Simulation summary

Q: What does r2SCAN meta-GGA give for Ca2YPt7P3 in I-4m2?
A: The Im ε_inter at ħω = 3 eV is 13 and the Im ε_inter at ħω = 5 eV is 7.6.

Q: What does r2SCAN meta-GGA give for Ba2Pt6BP in R-3m?
A: The Im ε_inter at ħω = 3 eV is 13 and the Im ε_inter at ħω = 5 eV is 6.0.

Task: estimate the r2SCAN meta-GGA result for Ru5GaGe4 in P4/mmm.
Answer: Im ε_inter at ħω = 0.5 eV 34, Im ε_inter at ħω = 0.75 eV 22, Im ε_inter at ħω = 1 eV 13, Im ε_inter at ħω = 1.25 eV 9.4, Im ε_inter at ħω = 1.5 eV 9.7 and Im ε_inter at ħω = 2 eV 13

Task: estimate the r2SCAN meta-GGA result for ordered In0.25Ga0.5Al0.25 in Pmmm.
Answer: Im ε_inter at ħω = 0.5 eV 134, Im ε_inter at ħω = 0.75 eV 141, Im ε_inter at ħω = 1 eV 98, Im ε_inter at ħω = 1.25 eV 56, Im ε_inter at ħω = 1.5 eV 38 and Im ε_inter at ħω = 2 eV 19

Task: estimate the r2SCAN meta-GGA result for Mo2CoB2 in Immm.
Answer: Im ε_inter at ħω = 0.5 eV 59, Im ε_inter at ħω = 0.75 eV 51, Im ε_inter at ħω = 1 eV 42, Im ε_inter at ħω = 1.25 eV 33, Im ε_inter at ħω = 1.5 eV 34 and Im ε_inter at ħω = 2 eV 26

Q: What does r2SCAN meta-GGA give for La5Au4Zn in P4/mmm?
A: The Im ε_inter at ħω = 0.5 eV is 49, the Im ε_inter at ħω = 0.75 eV is 37, the Im ε_inter at ħω = 1 eV is 28, the Im ε_inter at ħω = 1.25 eV is 22, the Im ε_inter at ħω = 1.5 eV is 17 and the Im ε_inter at ħω = 2 eV is 19.

Q: What does r2SCAN+rVV10 give for KTa2Te4 in C2/m?
A: The Im ε_inter at ħω = 3 eV is 8.0 and the Im ε_inter at ħω = 5 eV is 11.

Task: estimate the r2SCAN meta-GGA result for Y3Ni4Zn7 in C2/m.
Answer: Im ε_inter at ħω = 0.5 eV 91, Im ε_inter at ħω = 0.75 eV 60, Im ε_inter at ħω = 1 eV 44, Im ε_inter at ħω = 1.25 eV 33, Im ε_inter at ħω = 1.5 eV 27 and Im ε_inter at ħω = 2 eV 18